Task: estimate the r2SCAN result for neutral Pd on the Ca site (Pd_Ca) (14-fold site) in Ca₃Pd₂ (R3̄) (30-atom cell, Ca-rich growth conditions).
Answer: E_form 1.90 eV

Task: estimate the r2SCAN result for Ba₂InGaBi₂ (Pm).
Answer: mean atomic volume 36.0 Å³ per atom

Task: estimate the BEEF-vdW result for TiV₈Mo₃ (P3m1).
Answer: DOS near E_F (about ±0.4 eV) 0.860 states/eV per atom

Q: What does vdW-DF give for Na on the Sr site (Na_Sr) (site 2 of 2) in Sr₄RuGaO₈ (Cmmm) (25% Na substitution) (remark: not the ground state)?
A: The computed widest gap in the density of states around E_F is 1.455 eV and the computed HOMO-LUMO energy gap ΔE_HL is 0.000 eV.